r²SCAN gives Mo$_{5}$Rh$_{2}$Ti$_{3}$ (P4/mmm) a resistivity × mean free path (ρλ) of 12.5 10⁻¹⁶ Ω m², a resistivity × electron MFP, best axis of 9.9 10⁻¹⁶ Ω m², a ρλ along the worst axis of 25.4 10⁻¹⁶ Ω m² and a charge-current spin polarization P$_{j}$ (majority spin positive) of 0.00 %.
r²SCAN gives Mg$_{2}$N$_{5}$Ti$_{3}$ (R$\bar{3}$m) a resistivity × mean free path (ρλ) of 27.0 10⁻¹⁶ Ω m², a resistivity × electron MFP, best axis of 18.2 10⁻¹⁶ Ω m², a ρλ along the worst axis of 933.0 10⁻¹⁶ Ω m² and a charge-current spin polarization P$_{j}$ (majority spin positive) of 0.00 %.
r2SCAN+rVV10 gives AuPtTe$_{4}$ (P$\bar{3}$m1) a resistivity × mean free path (ρλ) of 18.3 10⁻¹⁶ Ω m², a resistivity × electron MFP, best axis of 16.2 10⁻¹⁶ Ω m², a ρλ along the worst axis of 24.8 10⁻¹⁶ Ω m² and a charge-current spin polarization P$_{j}$ (majority spin positive) of 0.00 %.
r²SCAN predicts that As$_{4}$SbSn$_{5}$ (R$\bar{3}$m) has a resistivity × mean free path (ρλ) of 12.0 10⁻¹⁶ Ω m², a resistivity × electron MFP, best axis of 11.8 10⁻¹⁶ Ω m², a ρλ along the worst axis of 12.5 10⁻¹⁶ Ω m² and a charge-current spin polarization P$_{j}$ (majority spin positive) of 0.00 %.
r²SCAN gives AuLiMn (P4/nmm) a resistivity × mean free path (ρλ) of 15.2 10⁻¹⁶ Ω m², a resistivity × electron MFP, best axis of 10.9 10⁻¹⁶ Ω m², a ρλ along the worst axis of 67.9 10⁻¹⁶ Ω m² and a charge-current spin polarization P$_{j}$ (majority spin positive) of 0.00 %.
r²SCAN gives Cu$_{2}$La$_{2}$O$_{4}$Se$_{2}$Y (I4/mmm) a resistivity × mean free path (ρλ) of 39.7 10⁻¹⁶ Ω m², a resistivity × electron MFP, best axis of 28.6 10⁻¹⁶ Ω m², a ρλ along the worst axis of 179.7 10⁻¹⁶ Ω m² and a charge-current spin polarization P$_{j}$ (majority spin positive) of 0.00 %.
r2SCAN+rVV10 predicts that As$_{2}$Lu$_{3}$Se (Immm) has a resistivity × mean free path (ρλ) of 21.4 10⁻¹⁶ Ω m², a resistivity × electron MFP, best axis of 20.0 10⁻¹⁶ Ω m², a ρλ along the worst axis of 23.4 10⁻¹⁶ Ω m² and a charge-current spin polarization P$_{j}$ (majority spin positive) of 0.00 %.
r²SCAN predicts that Li3NiIr5Zn (Cm) has a resistivity × mean free path (ρλ) of 13.2 10⁻¹⁶ Ω m², a resistivity × electron MFP, best axis of 7.0 10⁻¹⁶ Ω m², a ρλ along the worst axis of 65.2 10⁻¹⁶ Ω m² and a charge-current spin polarization P$_{j}$ (majority spin positive) of 0.00 %.
r²SCAN gives LiTi8C7O2 (P-3m1) a resistivity × mean free path (ρλ) of 26.5 10⁻¹⁶ Ω m², a resistivity × electron MFP, best axis of 18.3 10⁻¹⁶ Ω m², a ρλ along the worst axis of 236.9 10⁻¹⁶ Ω m² and a charge-current spin polarization P$_{j}$ (majority spin positive) of 0.00 %.